At the r²SCAN level, EuMo2Si2C (P4/mmm) shows a calculated density of 7.11 g/cm^3, an E$_{hull}$ (compound itself excluded from the hull) of 7 meV atom⁻¹, an E$_{coh}$ per atom of 5.48 eV atom⁻¹ and a DOS at E$_F$ of 0.50 per eV per atom.
At the r²SCAN level, Al1 Ba2 Si2 Zn1 (Pmm2, #25) shows a calculated density of 4.29 g/cm^3, an E$_{hull}$ (compound itself excluded from the hull) of -5 meV atom⁻¹, an E$_{coh}$ per atom of 3.55 eV atom⁻¹ and a DOS at E$_F$ of 0.43 per eV per atom.
At the r²SCAN+U level, Co1 Cs1 O2 (I$\bar{4}$2d, #122) shows a calculated density of 5.20 g/cm^3.
At the r²SCAN level, B1 Re1 V1 (Cmcm, #63) shows a calculated density of 12.61 g/cm^3, an E$_{coh}$ per atom of 6.74 eV atom⁻¹ and a DOS at E$_F$ of 0.61 per eV per atom.
According to r²SCAN+U+rVV10, ZnMnWBr7 (C2/m) has a calculated density of 4.90 g/cm^3.
According to r²SCAN, B4 Li1 Nb1 (C2/m, #12) has a calculated density of 4.38 g/cm^3, an E$_{coh}$ per atom of 5.95 eV atom⁻¹ and a DOS at E$_F$ of 0.19 per eV per atom.
At the r²SCAN level, N2 Ta1 Zr1 (P6$_3$/mmc, #194) shows a calculated density of 11.09 g/cm^3, an E$_{hull}$ (compound itself excluded from the hull) of 137 meV atom⁻¹, an E$_{coh}$ per atom of 7.32 eV atom⁻¹ and a DOS at E$_F$ of 0.44 per eV per atom.
According to r²SCAN+rVV10, zinc-blende InP (F-43m) has a calculated density of 4.75 g/cm^3, an E$_{hull}$ (compound itself excluded from the hull) of -251 meV atom⁻¹ and an E$_{coh}$ per atom of 3.45 eV atom⁻¹. Measurements on InP (F-43m) find a density of 4.79 g/cm³ (300 K) and a cohesive energy of 3.48 eV per atom.
At the r²SCAN level, Cd1 Cr4 Se8 Zn1 (F$\bar{4}$3m, #216) shows a calculated density of 5.55 g/cm^3, an E$_{hull}$ (compound itself excluded from the hull) of 6 meV atom⁻¹ and an E$_{coh}$ per atom of 3.47 eV atom⁻¹.
According to GGA-PBE, Ge2 Pr1 Ru2 (I4/mmm, #139) has a calculated density of 8.64 g/cm^3, an E$_{hull}$ (compound itself excluded from the hull) of -94 meV atom⁻¹ and a DOS at E$_F$ of 0.48 per eV per atom.
According to r²SCAN, Cu1 Fe1 K2 Sb2 (P$\bar{4}$m2, #115) has a calculated density of 4.48 g/cm^3 and an E$_{coh}$ per atom of 2.84 eV atom⁻¹.
At the r²SCAN level, Ga2 La1 Li2 (I4/mmm, #139) shows a calculated density of 4.76 g/cm^3, an E$_{hull}$ (compound itself excluded from the hull) of 78 meV atom⁻¹, an E$_{coh}$ per atom of 2.97 eV atom⁻¹ and a DOS at E$_F$ of 0.47 per eV per atom.
At the r²SCAN level, PmPd6Bi (P4/mmm) shows a calculated density of 11.74 g/cm^3 and a DOS at E$_F$ of 0.266 per eV per atom.
At the GGA-PBE level, I2 O6 Sr1 (C2/c, #15) shows a calculated density of 4.51 g/cm^3, an E$_{hull}$ (compound itself excluded from the hull) of 6 meV atom⁻¹ and an E$_{coh}$ per atom of 3.59 eV atom⁻¹. As measured, I2 O6 Sr1 (P-1) has a density of 5.045 g/cm³ (288 K).
At the r²SCAN level, Na2CuSiO4 (Pc) shows a calculated density of 3.42 g/cm^3 and an E$_{coh}$ per atom of 4.78 eV atom⁻¹.
According to GGA-PBE, Fe5 Sb4 Ti4 (P$\bar{4}$3m, #215) has a calculated density of 7.57 g/cm^3, an E$_{hull}$ (compound itself excluded from the hull) of -11 meV atom⁻¹, an E$_{coh}$ per atom of 4.69 eV atom⁻¹ and a DOS at E$_F$ of 0.95 per eV per atom.